| formula | symmetry | system | functional | remark | result |
|---|---|---|---|---|---|
| SiI₃ adsorbed on the silicon-terminated (112) face of tetragonal MoSi₂ already carrying 7.3 silicon adatoms per square nanometer | - | slab cell with a surface area of 1.24 nm² | rev-vdW-DF2 | the surface itself rearranges; the layer rearranges into a lower form than its reference; the search may have missed a lower arrangement of the layer | shortest silicon-silicon bond from adsorbate to surface 2.36 Å; d_max(I-Si) within the adsorbate 2.50 Å |
| the reaction Rh(C2H4)2(Cp)* + O* → Rh(cyclo[CCHCHCHCH])(C2H4)2* + OH* on Rh(111) precovered with 5.1 O per nm² | - | 1.57 nm² cell | harmonic transition-state theory on optB88-vdW//rev-vdW-DF2 | the same calculation in rev-vdW-DF2 missed its lab check on clean surfaces' barriers; may be too fast, as any rise to the separated fragments isn't counted | log10 of the forward reaction rate per site in s⁻¹ at unit coverages and 200 °C 2.8; log10 of the forward reaction rate per site in s⁻¹ at unit coverages and 300 °C 4.5; log10 of the forward reaction rate per site in s⁻¹ at unit coverages and 400 °C 5.7 |
| gaseous Mo(NtBu)(NH2)2 | - | name: diamido(tert-butylimido)molybdenum | PBE0-D3(BJ)//ωB97X-D3(BJ) | a ground state's spin is unsure | triplet energy relative to the singlet (without ZPE) -0.17 eV |
| Ti(NMe2)4 adsorbed on Si(111), with one H on each top Si atom | - | associative (non-dissociative) adsorption at 0.87 nm⁻² | r2SCAN+rVV10 | - | net Bader charge of the adsorbate -0.01 e; adsorbate-induced shift of the vacuum level -0.20 eV |
| amorphous In-Zn mixed oxide with a molar In-to-Zn ratio of 1:5 | - | O atom (bonded to 4 Zn; 2.62 Å from the defect) at an O vacancy (charge +2; the missing O was bonded to 4 Zn; nearest metals Zn at 1.7 Å, Zn at 2.1 Å, Zn at 2.9 Å, Zn at 2.9 Å and Zn at 3.0 Å) | HSE06 on r2SCAN geometries | such values missed their lab check; a learned potential made the glass | ¹⁷O NMR quadrupolar coupling parameter C_Q -1.83 MHz |
| Al | Fm-3m | interstitial O | r2SCAN meta-GGA | not checked against measurements | defect formation energy relative to the lowest-energy O site 0.00 eV |
| t-phase Hf₀.₅Zr₀.₅O₂ (P42/nmc) with 9.38% Ba (cation-site basis) and 4.69% compensating O vacancies (O-site basis) | - | stress-free, Zr₁₅Hf₁₄Ba₃O₆₁ SQS supercell, one configuration | HSE06 on r2SCAN+rVV10 geometries | not checked against measurements; the tetragonal cell is distorted, and is tetragonal only on average | calculated bandgap energy (counting any defect levels) 5.49 eV |
| one Hf atom on free-standing pristine monolayer 1H-MoS2 | - | - | HSE06+rVV10 on r2SCAN+rVV10 geometries | the same calculation in r2SCAN+rVV10 missed its lab check; a lower state that displaces an atom of the sheet isn't counted | binding energy at the most stable site, relative to the free atom (positive = bound) 2.93 eV |
| perovskite SrTiO3 with 6 Hf for Ti in 8 formula units | - | one quasi-random cell, stress-free, space group P21, pseudocubic axes a ≤ b ≤ c | DFT-LDA | the same calculation in PBEsol on the r2SCAN+rVV10 structure missed its lab check | optical dielectric constant along the a axis 4.81; ε∞ (E ∥ b) 4.83; high-frequency relative permittivity parallel to the c axis 4.70 |
| ion-pair production in the gas phase (e + AsO₂H → AsO₂⁺ + H⁻ + e) | - | - | r2SCAN-D4//ωB97X-D3(BJ) | not checked against measurements | thermodynamic energy threshold E_thr at 0 K 12.47 eV |
| amorphous Ga-Zn oxide (Ga:Zn = 2:1) | - | Zn atom (bonded to 4 O at 1.99 to 2.04 Å), defect-free, quenched sample 1 | LAK on r2SCAN geometries | such values missed their lab check; a learned potential made the glass | ⁶⁷Zn quadrupole coupling constant (C_Q) -10.0 MHz |
| the gas-phase reaction SiH2I2 → SiH2I + I | - | - | a collision-limit estimate on ωB97M-V//PBE0-D3(BJ) with Lindemann falloff | not checked against measurements | log10 of the upper-bound first-order rate constant (s⁻¹) at 300 °C under 100 Pa of N₂ -12.5 |
| clean AlN(0001̄) 2x2, Al adatom model | - | reaction SiH4(g) → SiH3* + H* (dissociative adsorption; SiH3 goes to the Al adatom and H to the N rest atom) at an adatom and the nearest rest atom (bare Al and bare N), in-plane supercell area 1.00 nm² | ωB97M-V//r2SCAN+rVV10 | r2SCAN+rVV10 missed its lab check on barriers; a lower path may exist | energy barrier measured from the adsorbed state 0.33 eV; transition-state energy relative to the separated reactants -0.35 eV; reverse barrier 2.31 eV |
| loss of one H atom from adsorbed Si₂H₆ to the Mo(110) surface, leaving SiH₃SiH₂* and H*, at a fluorine precoverage of 7.1 atoms per nm² | - | slab cell with a surface area of 1.12 nm² | r2SCAN+rVV10//rev-vdW-DF2 | the same calculation in rev-vdW-DF2 missed its lab check on clean surfaces' barriers; the layer rearranges into a higher form than its reference, and a lower one may exist; an adsorbate has partly split; the barrier may be far too high, as the path may not begin at the reactant's lowest pose | Ea of the reverse step, with the products adsorbed apart as the reference 1.60 eV |
| N dopant at the O site of amorphous Ga-Zn-O with cation ratio Ga:Zn = 1:1 | - | charge +1, as N bonded to an O, with O bonded to Ga at 2.02 Å, and N bonded to Ga at 1.92 Å, Ga at 1.93 Å, Zn at 2.01 Å | r2SCAN meta-GGA | a learned potential made the glass | d(O–N) 1.497 Å; highest harmonic frequency from a partial Hessian of the defect atoms only 818 cm^-1; net atomic charge of that O from Bader analysis -0.87 e; net atomic charge of that N from Bader analysis -0.95 e |
| amorphous In-Ga mixed oxide with a molar In-to-Ga ratio of 1:1 | - | O atom (bonded to 3 Ga at 1.86 to 1.95 Å), sample 2, generated by quenching, no defect introduced | r2SCAN meta-GGA | such values missed their lab check; a learned potential made the glass | ¹⁷O NMR quadrupolar coupling parameter C_Q 6.12 MHz; η (EFG) 0.32 |
| Sn_In near the a-HfO₂/a-In₂O₃ interface | - | d_int = 3.0 Å (in a-In₂O₃, from interface #1) | r2SCAN meta-GGA | one site in one model; shallow levels aren't counted; includes a wider rearrangement of the stack | stable charge state at the VBM of amorphous In₂O₃ 3 e; thermodynamically stable charge state for EF at the a-In₂O₃ CBM 1 e |
| clean (100) surface of TiN | - | C atom (in C5H5; bonded to H and 2 C; one of 3 alike) of the adsorbed product of the step RuCp2 → Ru(C5H5)* + C5H5*, θ = 0.86 nm⁻² | RPBE ΔSCF on r2SCAN+rVV10 geometries | its lab check passed, but had no case like this; the product may have lower forms | binding energy Eb of the carbon 1s level with respect to the Fermi energy after calibration to one experimental line 284.43 eV |
| monoclinic hafnia | - | pair made of a W-on-Hf substitution and an O vacancy defect, most stable geometry for each charge state | DD-r2SCAN | the supercell may bias an open shell's anisotropy; not checked against measurements | slope of the defect formation energy versus biaxial strain in the (001) plane (tensile positive) for charge state 0 69 meV/%; slope of defect formation energy vs. axial tensile strain, uniaxial stress in the [100] direction, q = 0 16 meV/% |
| NbOsTe4 | Pmn21 | r2SCAN structure, axes a < b < c | r2SCAN meta-GGA | without dispersion, so weakly bound layers or chains may lie too far apart | G/A (ballistic) across (111) 0.190 ×10¹⁵ S/m² |
| formation of MoOCl* and Cl* from MoOCl₂* on the Mo/N-terminated β-Mo₂N(001) slab | - | - | rev-vdW-DF2 | - | TS Mo···Cl distance (bond cleavage) 3.16 Å; magnitude of the TS imaginary frequency with the slab atoms held fixed 50 cm^-1; Q_ads^TS (Bader, net) -1.21 e; ΔE_ZPE‡ for the forward reaction -0.01 eV |
| wurtzite GaN containing 41.7 at.% scandium relative to total cations | - | (0001) film, εxx = εyy = -1%, single SQS cell (Ga₂₈Sc₂₀N₄₈) | r2SCAN meta-GGA | not checked against measurements | clamped static relative permittivity perpendicular to the c axis 10.77; static dielectric constant along c at fixed strain 13.08 |
| the aqueous oxidation of the Ge-Sn bond of GeF3-SnH3 (a cluster model of GeSn) by peracetic acid | - | 3 further explicit waters, etchant at 1 mol/L, multistep oxidation | LC-ωPBE-D3(BJ)/SMD//B3LYP-D4 | this method missed its lab check | ΔG(separated reactants → reactant complex) at 25 °C 30.0 kJ/mol; G_rel of the first intermediate (uncleaved bond) at 25 °C, referenced to the free reactants 30.4 kJ/mol; Gibbs energy of the second transition state relative to the separated reactants (Sn-O forms, Ge-Sn breaks and H transfer, 25 °C) 77.6 kJ/mol; ΔG of IM2 relative to isolated reactants at 25 °C (bond broken, vacated site empty) 41.9 kJ/mol; Gibbs free energy of TS3 (H transfer) relative to the separated reactants at 25 °C 70.2 kJ/mol; Gibbs energy of the third intermediate relative to the separated reactants (with the bond broken and nothing in its place, 25 °C) 35.0 kJ/mol |
| interstitial Mo in amorphous GeO₂ | - | in the 0 charge state, mean over the most stable site of each cell | HSE06 on r2SCAN geometries | not checked against measurements; a learned potential made the glass | solution energy (atomic Mo reference) -4.83 eV |